Task: estimate the HSE06 result for Sn8PtCu in C222, #21.
Answer: computed band gap 0.0 eV

Task: estimate the r²SCAN result for IrNbW2 in P4_2/mmc, #131.
Answer: formation energy per atom -0.2 eV per atom

Task: estimate the r2SCAN+D3(BJ) result for VP2 in C2/m.
Answer: volume per atom 13 Å3/atom

Task: estimate the SevenNet-l3i5 (machine-learned potential) result for AlGaSc2N4 in P3m1, #156 (remark: without LO-TO splitting).
Answer: top zone-centre optical mode 744 cm^-1

Task: estimate the r²SCAN result for Cr2CaAs2 in P-3m1, #164 (remark: not the ground state).
Answer: volume per atom 22 Å3/atom

Q: What does r²SCAN give for BiAlO3 in C2/m, #12 (remark: without LO-TO splitting)?
A: The top zone-centre optical mode is 658 cm^-1.

Q: What does PET-MAD-S 1.6 (machine-learned potential) give for Sn2GaCd in P4/mmm, #123?
A: The elastic stiffness coefficient c11 is 69.19 GPa, the elastic stiffness coefficient c12 is 45.40 GPa, the elastic stiffness coefficient c13 is 44.85 GPa, the elastic stiffness coefficient c33 is 48.79 GPa and the elastic stiffness coefficient c44 is 5.88 GPa.

Task: estimate the HSE06 result for TiAl4 in I4/m.
Answer: computed band gap 0.0 eV